| compound | system | method | remark | result |
|---|---|---|---|---|
| the reaction Ru(acac)3* → Ru(acac)2* + acac* on Al-terminated RuAl(100) precovered with 11.2 H per nm² | 1.61 nm² cell, acac: acetylacetonate | harmonic transition-state theory on rev-vdW-DF2 | this method missed its lab check on clean surfaces' barriers; may be too fast, as any rise to the separated fragments isn't counted | log10(k1/s⁻¹), forward step, T = 200 °C 6.6; log10(k1/s⁻¹), forward step, T = 300 °C 7.9; log10(k1/s⁻¹), forward step, T = 400 °C 8.8 |
| the reaction Mo(C6H6)* → Mo(cyclo[CCHCHCHCHCH])* + H* on Si-terminated Mo3Si(110) precovered with 17.7 Si per nm² | 1.35 nm² cell | harmonic transition-state theory on optB88-vdW//rev-vdW-DF2 | the same calculation in rev-vdW-DF2 missed its lab check on clean surfaces' barriers; the barrier may be far too high, as the path may not begin at the reactant's lowest pose; the surface itself rearranges; the search may have missed a lower arrangement of the layer; the barrier may be too low, as DFT didn't follow the whole path | log10(k1/s⁻¹), forward step, T = 200 °C -2.1; log10(k1/s⁻¹), forward step, T = 300 °C 0.7; log10(k1/s⁻¹), forward step, T = 400 °C 2.7 |
| the reaction W(CO)3* → W(CO)2* + CO* on W(110) | - | harmonic transition-state theory on r²SCAN+rVV10//rev-vdW-DF2 | the same calculation in rev-vdW-DF2 missed its lab check on barriers; only an estimate, as no saddle converged | log10(k1/s⁻¹), forward step, T = 200 °C 6.2; log10(k1/s⁻¹), forward step, T = 300 °C 7.4; log10(k1/s⁻¹), forward step, T = 400 °C 8.2; log10 of the reverse reaction rate per site in s⁻¹ at unit coverages and 300 °C 5.1 |
| the reaction CF3C(O)CC(CF3)O* → CF2C(O)CC(CF3)O* + F* on Al/Cu-terminated θ-CuAl2(101) | - | harmonic transition-state theory on r²SCAN+rVV10//rev-vdW-DF2 | the same calculation in rev-vdW-DF2 missed its lab check on barriers | log10(k1/s⁻¹), forward step, T = 200 °C 10.2; log10(k1/s⁻¹), forward step, T = 300 °C 10.6; log10(k1/s⁻¹), forward step, T = 400 °C 10.9; log10 of the reverse reaction rate per site in s⁻¹ at unit coverages and 300 °C -2.3 |